Calculated properties

| compound | symmetry | method | V/N [Å^3/atom] |
|---|---|---|---|
| YBrF2 | P21/m | DFT (r2SCAN) | 17 |